Computed values

Q: What does EV93 give for PtZr₂S₃Se₃ [R3]?
A: The k at 193 nm is 1.653 and the directionally averaged long-wavelength refractive index is 3.381.

Q: What does PBEsol give for CsInSe [P4/nmm]?
A: The k at 193 nm is 1.165.

Q: What does MS-PBEl give for MoCl3 [Pm-3m] (at 1.5 GPa) (remark: doubtful)?
A: The k at 193 nm is 1.460.

Task: estimate the PBEsol result for ordered RbTe₀.₇₅Se₀.₂₅ [Pm].
Answer: k at 193 nm 1.509

Q: What does PBEsol give for ordered PbCdS₁.₅Se₀.₅ [Pmm2]?
A: The k at 193 nm is 1.853.

Task: estimate the PBEsol result for Fr₄AuBr₃ [Cmmm].
Answer: k at 193 nm 0.613

Task: estimate the PBEsol result for Cu₂ZnSiSSe₃ [Cm].
Answer: k at 193 nm 2.081

Task: estimate the PBEsol result for Ga₄P₃Bi [I4̄2m].
Answer: k at 193 nm 2.605

Q: What does r2SCAN give for FeAu3F7 [Cmmm] (remark: doubtful: two programs disagree under PBEsol)?
A: The k at 193 nm is 0.685.

Task: estimate the PBEsol result for Hf₂ZrSiSe₈ [P4̄2m].
Answer: k at 193 nm 2.067

Q: What does PBEsol give for Fr₄CuBr₃ [Cmmm]?
A: The k at 193 nm is 0.573.

Task: estimate the r2SCAN result for HfO₂ [Pa3̄] (remark: doubtful: two programs disagree under PBEsol).
Answer: k at 193 nm 1.871